DFT results

[r²SCAN+rVV10] S2Se4TaV2 (P3m1): shortest Ta–S distance = 2.47 Å, shortest V–Se distance = 2.49 Å
[r²SCAN+rVV10] Cs2LiTaSe4 (Fddd): volume = 34 Å3/atom
[r2SCAN meta-GGA] Pd6ScY5 (Immm): partial DOS of Y 4d states at E_F per eV and Y atom = 0.67, partial DOS of Sc 3d states at E_F per eV and Sc atom = 0.71, partial DOS of Pd 4d states at E_F per eV and Pd atom = 0.17
[r²SCAN+SOC] Cr2GaN (P6_3/mmc): magnetic anisotropy energy density = 0.52 MJ/m³, magnetic anisotropy ΔE = 0.075 meV per magnetic atom
[r2SCAN meta-GGA] CrO6PaPt (P-31c): net magnetization = 0.0 Bohr magnetons per atom
[r2SCAN meta-GGA] Sc6Mg2O (Fm-3m): interband imaginary permittivity ε″ at 3 eV = 9.1, interband imaginary permittivity ε″ at 5 eV = 4.9
[r2SCAN meta-GGA] Al9Ca2Y (R-3m): intraband plasma frequency = 3.98 eV, rms electron group velocity at E_F = 5.24 ×10⁵ m/s, ρ·λ = 18.0 ×10⁻¹⁶ Ω m², minimum plasma energy ħω_p = 3.67 eV, ħω_p (max) = 4.13 eV, ρ × λ (best axis) = 16.9 ×10⁻¹⁶ Ω m²
[r2SCAN meta-GGA] BaGeIrSn (P4/nmm) (remark: metallic, and in good metals electrons carry most of the heat): Pugh's ductility index (B/G) = 2.04, compressional wave velocity = 3.52 km s⁻¹, shear-wave speed c_s = 1.91 km s⁻¹, mean sound speed = 2.14 km s⁻¹, Debye characteristic temperature = 212 K, κ_L,min = 0.45 W/m-K
[r2SCAN meta-GGA] Cu2InPt5 (Pbam): unscreened free-carrier plasma energy ħω_p = 4.16 eV, unscreened plasma energy (minimum over polarisation directions) = 3.92 eV, lowest plasmon energy = 22.49 eV, plasmonic figure of merit −ε′/ε″ at 633 nm = 0.61, solar absorptance of an opaque sample = 30 %, visible light transmittance of a 10 nm film = 21 %
[HSE06 hybrid DFT] CoO14S2Tb2Te2 (P-1) (remark: 4f moments left out): maximum magnitude of the atomic-sphere moment μ(Co) = 2.63 μ_B
[r2SCAN meta-GGA] HfIrPdTi (F-43m): partial DOS of Hf 5d states at E_F per eV and Hf atom = 0.65, partial DOS of Ti 3d states at E_F per eV and Ti atom = 1.65, partial DOS of Ir 5d states at E_F per eV and Ir atom = 0.46, partial DOS of Pd 4d states at E_F per eV and Pd atom = 0.34
[r²SCAN+rVV10] Bi3Ca2La4N2 (I4/mmm): partial DOS of Ca 3d states at E_F per eV and Ca atom = 0.051, partial DOS of La 5d states at E_F per eV and La atom = 0.57, partial DOS of La 4f states at E_F per eV and La atom = 0.052, partial DOS of Bi 6s states at E_F per eV and Bi atom = 0.003, partial DOS of Bi 6p states at E_F per eV and Bi atom = 0.13, partial DOS of N 2p states at E_F per eV and N atom = 0.030